Calculated properties

VNbO4 (Cmmm), -2% uniaxial strain along [100]; DFT (PBEsol); lattice parameter a: 6.437 angstrom; cell length b: 6.642 angstrom; unit-cell parameter c: 2.989 angstrom; mass density: 5.401 g cm⁻³; average distance from each atom to its closest neighbor: 1.963 angstrom; distance from niobium to the closest atom in its first coordination shell: 1.966 angstrom
GdCuPt6O8 (Pm-3); PBE+U; lattice parameter a: 5.849 angstrom
monoclinic ScAu2FeO4 (C2/m), (001) in-plane biaxial strain of -1%; r2SCAN meta-GGA; lattice parameter a: 5.427 angstrom; cell length b: 3.111 angstrom; unit-cell parameter c: 12.29 angstrom; mass density: 8.943 g cm⁻³; average distance from each atom to its closest neighbor: 2.055 angstrom; distance from iron to the closest atom in its first coordination shell: 2.050 angstrom
HfSTe, atomically thin sheet; r2SCAN meta-GGA; lattice parameter a: 3.823 angstrom; average distance from each atom to its closest neighbor: 2.663 angstrom; out-of-plane distance between the outermost atoms: 3.143 angstrom
hexagonal Zr2Mn3Fe9As7 (P-6); DFT (PBE); lattice parameter a: 9.377 angstrom; unit-cell parameter c: 3.716 angstrom
tetragonal Ba3ZrTi2O9 (P4mm); DFT (PBEsol); lattice parameter a: 4.064 angstrom; unit-cell parameter c: 12.17 angstrom; mass density: 6.138 g cm⁻³; average distance from each atom to its closest neighbor: 2.151 angstrom
FeNbSe4 (P-6m2); rev-vdW-DF2; lattice parameter a: 3.389 angstrom; unit-cell parameter c: 12.23 angstrom; mass density: 6.342 g cm⁻³; average distance from each atom to its closest neighbor: 2.509 angstrom; distance from iron to the closest atom in its first coordination shell: 2.425 angstrom; largest Fe–ligand distance in the first coordination shell: 2.425 angstrom
orthorhombic Ca2Cu (Pnma), under uniaxial strain of +1.2% in the [100] direction; DFT (PBEsol); lattice parameter a: 6.018 angstrom; cell length b: 4.093 angstrom; unit-cell parameter c: 14.20 angstrom; mass density: 2.729 g cm⁻³; average distance from each atom to its closest neighbor: 2.794 angstrom; distance from calcium to the closest atom in its first coordination shell: 2.940 angstrom
rhombohedral Pb4SnS4Se (R3m), (11-20) in-plane biaxial strain of -1.6%; DFT (PBE); lattice parameter a: 4.217 angstrom; unit-cell parameter c: 51.29 angstrom; mass density: 7.182 g cm⁻³; average distance from each atom to its closest neighbor: 2.944 angstrom; distance from selenium to the closest atom in its first coordination shell: 3.039 angstrom; largest Se–ligand distance in the first coordination shell: 3.075 angstrom
BaAl2HfO6 (I-42m); DFT (PBEsol); lattice parameter a: 5.307 angstrom; unit-cell parameter c: 7.586 angstrom; mass density: 7.242 g cm⁻³; average distance from each atom to its closest neighbor: 2.015 angstrom
rhombohedral Al2PBr (R-3m), 1 GPa; DFT (PBE); lattice parameter a: 3.760 angstrom; unit-cell parameter c: 19.93 angstrom; mass density: 3.366 g cm⁻³; average distance from each atom to its closest neighbor: 2.638 angstrom; distance from aluminum to the closest atom in its first coordination shell: 2.527 angstrom; largest Al–ligand distance in the first coordination shell: 2.527 angstrom
monoclinic Fe4Ni2Ge5 (C2/m); DFT (PBE); lattice parameter a: 9.943 angstrom; cell length b: 7.794 angstrom; unit-cell parameter c: 7.761 angstrom; β angle of the conventional unit cell: 109.6 deg